{"compound": "CNAS (Ca3Al3Si2NbO14)", "system": "Hg(Al), 1 in 6", "method": "HSE06", "unit cell dimension a [Å]": 8.117, "lattice constant c [Å]": 4.986, "⟨d⟩ from the doped site to its 4 NNs [Å]": 2.146, "atomic volume change ΔΩ/Ω0 [%]": 4.128}
{"compound": "Sn3Si5C3Ge5", "space_group": "Pm", "system": "neutral C(Ge) (site 2 of 5), 32-atom cell, from the pure elements", "method": "HSE06", "remark": "doubtful: it includes the strain energy of another functional's geometry", "E_f [eV]": 1.91}
{"compound": "(110) Rb2Ni3S4 surface", "space_group": "Fmmm", "system": "10.0 Å film", "method": "HISS", "remark": "doubtful: it includes the strain energy of another functional's geometry", "E_surf [J m-2]": 1.15}
{"compound": "Zr2Zn3", "space_group": "P4/mbm", "method": "MACE-MPA-0 (machine-learned potential)", "volume per atom [A^3/atom]": 18.2}
{"compound": "Hf5Te4", "space_group": "I4/m", "system": "Pt(Hf) (12-fold site), 10% Pt", "method": "HSEsol", "density of states within about 0.4 eV of the Fermi energy [states/eV per atom]": 0.430}
{"compound": "(010) Mg2La3Au3Sn surface", "space_group": "Amm2", "system": "6.5 Å film", "method": "r2SCAN+SOC", "E_vac − EF [eV]": 2.89}
{"compound": "(010) SrLaGa2 surface", "space_group": "P2_1/m", "system": "4.3 Å film", "method": "PBEsol", "E_vac − EF [eV]": 2.62}
{"compound": "(100) Fe3Ir surface", "space_group": "Pmmn", "system": "8.0 Å film", "method": "HSE06", "remark": "doubtful: the result may owe much to the strain of another method's geometry", "E_vac − EF [eV]": 4.83}
{"compound": "Mg2CoZn3", "space_group": "R-3m", "system": "neutral Mg(Zn), 24-atom cell", "method": "BEEF-vdW", "density of states within about 0.4 eV of the Fermi energy [states/eV per atom]": 0.505}
{"compound": "ZnVO3", "space_group": "Cmcm", "system": "(010) surface, 20.3 Å film", "method": "HSEsol", "theoretical energy band gap [eV]": 3.12}
{"compound": "HgZnSeTe", "space_group": "P3m1", "method": "Stillinger-Weber (force field)", "volume per atom [A^3/atom]": 28.0}
{"compound": "Au4In", "space_group": "C2/m", "system": "neutral In(Au), 30-atom cell", "method": "r2SCAN", "average outward displacement of the defect's nearest neighbors [Å]": 0.019, "largest displacement of a host atom [Å]": 0.167}